First-principles data

formula  symmetry  experiment  method  remark  result
P-1 Te3SeO8(001) on F-43m GaAs(110)  -  -  r2SCAN+rVV10  -  work of separation 0.204 J/m²; shortest distance across 1.97 Å; interface dipole -0.936 eV
P63/mmc Co(0001) on Fd-3m Si(111)  -  -  r2SCAN+rVV10  this method failed a lab check: work of separation  work of separation 3.50 J/m²
GaGe3Ti2  Amm2  -  r²SCAN  -  bulk modulus 119 GPa
Pm-3m YAg(110) on Fd-3m ZnAl2S4(110)  -  -  r2SCAN+rVV10  -  shortest distance across 2.48 Å; interface dipole -0.948 eV
P-3m1 Ni2In3(10-10)/P-3m1 Ta2C(10-10)  -  -  r2SCAN+rVV10  -  work of separation 3.97 J/m²; shortest distance across 1.98 Å; contact potential 0.479 eV
Al2HoPd5  I4/mmm  -  r²SCAN  -  shear modulus 66 GPa; Young's modulus 174 GPa
bilayer AgCSO3F3  -  -  r2SCAN+rVV10  this method failed a lab check: normal stiffness  normal stiffness 39.9 GPa/nm
MoSi2N4/SnS2 bilayer  -  -  r2SCAN+rVV10 with HSE06 band edges  this method failed a lab check: barrier for holes  hole barrier from the lower sheet into the upper -1.41 eV
P-3m1 CaCd2As2(0001)/F-43m AgI(111)A, fit 2  -  -  r2SCAN+rVV10 with HSE06 band edges  -  valence offset (film less substrate) 0.779 eV; conduction offset (film less substrate) -0.592 eV
Fm-3m Au(111)/P-42_1m BaS3(101), fit 2  -  -  r2SCAN+rVV10  this method failed a lab check: work of separation  work of separation 0.905 J/m²
Ia-3 Dy2O3(110) on P-4m2 InGaAs2(112) [zincblende (110)]  -  -  r2SCAN+rVV10 with HSE06 band edges  4f levels left out  valence offset (film less substrate) -2.57 eV; conduction offset (film less substrate) 2.37 eV
P6_3/mmc V2AlC(0001)/F-43m BP(110)  -  -  r2SCAN+rVV10  this method failed a lab check: work of separation  work of separation 3.89 J/m²
Cmcm Sr2Ta2O7(010) on F-43m AlAs(110)  -  -  r2SCAN+rVV10 with HSE06 band edges  -  valence offset (film less substrate) -3.86 eV; conduction offset (film less substrate) -1.48 eV
F-43m ZnTe(110)/Fm-3m MgO(100)  -  -  r2SCAN+rVV10  -  work of separation 0.249 J/m²; shortest distance across 3.27 Å; interface dipole 0.234 eV
Fm-3m HfO2(110)/P3_221 SiO2(10-11), fit 3  -  -  r2SCAN+rVV10  -  shortest distance across 1.61 Å
Cd0.4375Mg0.5625S0.9375Se0.0625–ZnxCd1−xSe (x = 0.5) heterointerface (substrate: InP(110))  -  -  HSE06+SOC  -  electron barrier from the first layer into the second -0.360 eV; hole barrier from the first layer into the second -0.831 eV; calculated first layer's gap 2.94 eV; calculated second layer's gap 1.75 eV
Fm-3m Pb(111)/R-3m Bi(0001)  -  -  r2SCAN+rVV10  -  work of separation 0.581 J/m²; shortest distance across 3.26 Å; contact potential -0.218 eV
Pt3Be on SiO2  -  -  r2SCAN with HSE06 band edges  a learned potential made the glass; doubtful  hole barrier 4.24 eV
Al4O7Sr  C2/c  Al4O7Sr (C2/c): optical gap = 5.11 eV (powder, doped with 15% Dy3+, combustion synthesis, UV absorption)  an optimally tuned hybrid with spin-orbit coupling  -  calculated band gap 7.5 eV
F-43m ZnS(110)/Cmce BaSiN2(010)  -  -  r2SCAN+rVV10  -  work of separation 0.316 J/m²; shortest distance across 3.36 Å; interface dipole 1.51 eV
F-43m AlP(110)/Pnma NaMgF3(010), fit 2  -  -  r2SCAN+rVV10 with HSE06 band edges  -  valence offset (film less substrate) 5.19 eV; conduction offset (film less substrate) -2.15 eV
P4_2/mnm MoO2(100)/Fm-3m PbS(111)  -  -  r2SCAN+rVV10  this method failed a lab check: work of separation  work of separation 0.305 J/m²
Fm-3m Al(111)/Immm K2PtS2(001)  -  -  r2SCAN+rVV10  this method failed a lab check: work of separation  work of separation 0.390 J/m²
I4_1/amd ThSiO4(110)/Pnnm InS(101)  -  -  r2SCAN+rVV10  -  work of separation 0.955 J/m²; shortest distance across 2.25 Å; interface dipole -0.0621 eV
Au(001)/monoclinic tungsten trioxide-structured WO3(001)  -  -  r2SCAN+rVV10  -  spacing 1.90 Å
ZrSe2/MoxW1−xS2 (x = 0.25) bilayer  -  -  r2SCAN+rVV10 with HSE06 band edges  this method failed a lab check: barrier for holes  hole barrier from the lower sheet into the upper 0.0160 eV
Cd4Al6O12Te  I-43m  -  r²SCAN  -  strain at the best simple match to Si(111) 14.2 %
Pm-3m MgAg(100) on Pnma BaSi2O5(100), fit 2  -  -  r2SCAN+rVV10 with HSE06 band edges  this method failed a lab check: a barrier's change between two metals on one substrate  electron barrier 2.76 eV; hole barrier 3.92 eV
Pnma MoGe2(001)/Im-3m W(100), fit 3  -  -  r2SCAN+rVV10  -  work of separation 5.52 J/m²; shortest distance across 2.50 Å; contact potential -0.124 eV
Pbcn Rh2S3(100)/F-43m InP(100)  -  -  r2SCAN+rVV10 with HSE06 band edges  -  valence offset (film less substrate) 0.313 eV; conduction offset (film less substrate) 0.0755 eV
MoTa on Al2O3  -  -  r2SCAN with HSE06 band edges  a learned potential made the glass; doubtful  hole barrier 4.47 eV
Cmc2_1 SrBi2Ta2O9(100)/I4/mmm Sr3Ti2O7(001)  -  -  r2SCAN+rVV10  -  work of separation 1.51 J/m²; shortest distance across 2.17 Å; interface dipole 3.21 eV